Formula, Case, Functional, Remark, Result
carbon-doped AlAs (F-43m) with a dopant concentration of 3.4×10²⁰ atoms/cm³ (1.56% of the arsenic replaced), "periodic array of neutral dopants, at the undoped r2SCAN lattice, no spin-orbit coupling", LAK on r2SCAN geometries, not checked against measurements, "relative band velocity at E_F (doped/undoped, with the dopant-array band-folding correction) 0.98; retained spectral weight (unfolded band, Fermi surface) 97 %; C character of the band at the Fermi surface 0.9 %; host band weight on the substitution site before doping (at the Fermi surface) 1.3 %"
boron-doped InSb (F-43m) with a dopant concentration of 4.5×10²⁰ atoms/cm³ (3.12% of the indium replaced), "periodic array of neutral dopants, at the undoped r2SCAN+rVV10 lattice, no spin-orbit coupling", TASK on r2SCAN geometries, not checked against measurements, "conduction band velocity normalized to the undoped band's at the level one electron per dopant would reach (corrected for the dopant array's band folding) 0.96; unfolded conduction-band spectral weight at the Fermi level expected for one electron per dopant 93 %; projection of the conduction band onto B atoms at the Fermi energy for one electron per dopant atom 3.7 %; wavefunction weight of the undoped conduction band on the replaced atom, at the nominal Fermi level for one electron per impurity atom 1.5 %"
BP (F-43m) with S on 3.12% of the P sites (1.3×10²¹ cm⁻³), "periodic array of neutral dopants, at the undoped r2SCAN lattice, no spin-orbit coupling", DFT (r2SCAN), not checked against measurements, "relative band velocity at E_F (doped/undoped, with the dopant-array band-folding correction) 0.95; retained spectral weight (unfolded band, Fermi surface) 90 %; S character of the band at the Fermi surface 5.2 %; host band weight on the substitution site before doping (at the Fermi surface) 1.9 %"
silicon-doped InSb (F-43m) with a dopant concentration of 2.3×10²⁰ atoms/cm³ (1.56% of the antimony replaced), "periodic array of neutral dopants, at the undoped r2SCAN+rVV10 lattice, no spin-orbit coupling", LAK on r2SCAN geometries, not checked against measurements, "relative band velocity at E_F (doped/undoped, with the dopant-array band-folding correction) 0.99; retained spectral weight (unfolded band, Fermi surface) 99 %; Si character of the band at the Fermi surface 0.9 %; host band weight on the substitution site before doping (at the Fermi surface) 1.2 %"
"Sb-doped MgZnO₂ (Pmc2₁), 12.5% Sb_Mg, 2.6×10²¹ cm⁻³", "ordered alloy, periodic array of neutral dopants, at the undoped r2SCAN lattice, site symmetry m, no spin-orbit coupling", TASK on r2SCAN geometries, "not checked against measurements; the host is distorted throughout the cell; another form is close in energy, and other methods may prefer it", "conduction band velocity normalized to the undoped band's at the level one electron per dopant would reach (corrected for the dopant array's band folding) 0.53; unfolded conduction-band spectral weight at the Fermi level expected for one electron per dopant 64 %; projection of the conduction band onto Sb atoms at the Fermi energy for one electron per dopant atom 24 %; wavefunction weight of the undoped conduction band on the replaced atom, at the nominal Fermi level for one electron per impurity atom 0.8 %"
aluminum-doped InAs (F-43m) with a dopant concentration of 5.6×10²⁰ atoms/cm³ (3.12% of the indium replaced), "periodic array of neutral dopants, at the undoped r2SCAN+rVV10 lattice, no spin-orbit coupling", TASK on r2SCAN geometries, not checked against measurements, "conduction band velocity normalized to the undoped band's at the level one electron per dopant would reach (corrected for the dopant array's band folding) 0.99; unfolded conduction-band spectral weight at the Fermi level expected for one electron per dopant 98 %; projection of the conduction band onto Al atoms at the Fermi energy for one electron per dopant atom 0.8 %; wavefunction weight of the undoped conduction band on the replaced atom, at the nominal Fermi level for one electron per impurity atom 1.8 %"
diamond (Fd-3m) with Sb on 0.781% of the C sites (1.4×10²¹ cm⁻³), "periodic array of neutral dopants, at the undoped r2SCAN lattice, no spin-orbit coupling", HSE06 on r2SCAN geometries, "not checked against measurements; the mass is rough, as the band is strongly mixed", "relative band velocity at E_F (doped/undoped, with the dopant-array band-folding correction) 0.96"
aluminum-doped ZnSe (F-43m) with a dopant concentration of 6.9×10²⁰ atoms/cm³ (3.12% of the zinc replaced), "periodic array of neutral dopants, at the undoped r2SCAN lattice, no spin-orbit coupling", LAK on r2SCAN geometries, not checked against measurements, "relative band velocity at E_F (doped/undoped, with the dopant-array band-folding correction) 0.98; retained spectral weight (unfolded band, Fermi surface) 96 %; Al character of the band at the Fermi surface 3.1 %; host band weight on the substitution site before doping (at the Fermi surface) 1.4 %"